## monoclinic Ca4Rh4SnSi2GeN4 (Pm)
DFT-PBEsol results
volume: 16.4 Å³/atom

## orthorhombic In2GaAl2As5 (Imm2), neutral antisite Al on the In sublattice (Al_In) (site 1 of 2), 30-atom cell, from the pure elements
DFT (r2SCAN) results
formation energy: -0.51 eV

## hexagonal Ru6GaGe (P-6m2)
DFT-PBEsol results
remark: doubtful: the average over energy may be far from the value at the Fermi level itself, and can even change the other way
density of states within about 0.4 eV of the Fermi level: 1.310 states/eV per atom

## (1 0 0)-oriented tetragonal Nb7Ru surface (I4/mmm), 6.9 Å film
hybrid DFT (HSE06) results
density of states within about 0.2 eV of the Fermi level: 0.904 states/eV per atom